DFT results

Calculations on Pbcn-phase HfO2 (in-plane lattice fixed to the polar phase's (101) plane at +1% biaxial strain, most stable orientation of this phase) with r2SCAN+rVV10 yield a mean net Bader charge of Hf of 2.74 e and a mean net Bader charge of O of -1.37 e.